DFT results

crystal	space group	system	method	remark	result
tetragonal Ni15Sn4Sb	P4/mmm, #123	-	DFT (LDA)	doubtful: the average over energy may be far from the value at the Fermi level itself, and can even change the other way	density of states within about 0.4 eV of the Fermi level 0.644 states/eV per atom
tetragonal BaZnTiSe4	P4/nbm, #125	-	PET-OMat-S (machine-learned potential)	-	formation energy -1.26 eV/atom
trigonal In3PAs2	P-3m1, #164	-	HISS	-	density of states within about 0.4 eV of the Fermi level 0.372 states/eV per atom
orthorhombic Y2Rh2In(010)	Immm, #71	11.6 Å film	vdW-DF3-opt1	-	work function 3.91 eV
rhombohedral Ti6WO12(11-20)	R-3, #148	9.0 Å film	DFT (r2SCAN)	-	mean distance to the nearest neighbour 1.925 Å; distance between the film's outermost nuclei 8.334 Å; shortest distance between two atoms 1.824 Å
tetragonal YZrAs	I4/mmm, #139	-	DFT (LDA)	-	density of states within about 0.4 eV of the Fermi level 0.844 states/eV per atom
trigonal Sn2S3Te	P3m1, #156	Ge on the Sn site (GeSn) (next to 3 S and 3 Te), 1 in 8	PET-OMat-S (machine-learned potential)	doubtful: it includes the strain energy of another functional's geometry	substitution energy 0.47 eV
cubic Ti3Zn2N(001)	P4132, #213	10.1 Å film	vdW-DF3-opt2	-	work function 3.99 eV
tetragonal BeAg2GeSe4	I-4, #82	S on the Se site (SSe), 1 in 16	PBEsol0	-	calculated widest gap near the Fermi level 2.296 eV; calculated gap between filled and empty levels 2.296 eV
rhombohedral YAuO2(10-10)	R-3m, #166	10.2 Å film	MACE-MPA-0 (machine-learned potential)	-	surface energy 1.58 J/m2
β-trilithium tantalate	-	-	MACE-MPA-0 (machine-learned potential)	-	formation energy -2.64 eV/atom
trigonal Ba2Zn2O2SeTe(11-20)	P3m1, #156	6.3 Å film	hybrid DFT (HSE06)	-	calculated band gap 3.04 eV
orthorhombic MgHgZnS3	Imm2, #44	-	HSEsol	-	calculated band gap 2.14 eV
monoclinic Y3Co2Al9	C2/m, #12	neutral Al on the Y site (AlY) (12-fold site), 28-atom cell, from the pure elements	PET-OMat-S (machine-learned potential)	-	formation energy 2.59 eV
orthorhombic TiTa6W5	Immm, #71	neutral Ti on the Ta site (TiTa) (next to 1 Ti and 7 W), 24-atom cell, from the pure elements	rev-vdW-DF2	doubtful: it includes the strain energy of another functional's geometry	formation energy 0.31 eV
cubic NbW2Mo(110)	F-43m, #216	9.0 Å film	DFT-PBEsol	doubtful	density of states within about 0.2 eV of the Fermi level 0.681 states/eV per atom
tetragonal HfNb2WN2	P4mm, #99	neutral Nb vacancy (VNb) (site 1 of 2), 24-atom cell	DFT-PBEsol	-	density of states within about 0.4 eV of the Fermi level 0.602 states/eV per atom
rhombohedral LaY4	R-3m, #166	-	DFT (r2SCAN)	-	density of states within about 0.2 eV of the Fermi level 1.525 states/eV per atom
tetragonal TaMoO4(110)	I41md, #109	4.9 Å film	r2SCAN+D3(BJ)-ATM	-	work function 5.45 eV
rhombohedral PtAgCu5Al(11-20)	R3m, #160	4.2 Å film	DFT (r2SCAN)	doubtful	density of states within about 0.2 eV of the Fermi level 0.397 states/eV per atom
monoclinic PtAg2(100)	P2/m, #10	20.8 Å film	DFT (r2SCAN)	-	surface energy 1.09 J/m2
tetragonal RuRh5Pd2	I4/mmm, #139	neutral Pd vacancy (VPd), 32-atom cell	DFT (r2SCAN)	-	mean outward shift of the defect site's first shell of neighbours -0.041 Å; largest shift of a host atom 0.099 Å
Ga3BN2P2	P3m1	(11-20) surface, 8.3 Å film	WC	-	electron affinity 4.28 eV
hexagonal Ca2Pd6Ge3(10-10)	P-62m, #189	12.6 Å film	hybrid DFT (HSE06)	-	density of states within about 0.2 eV of the Fermi level 0.349 states/eV per atom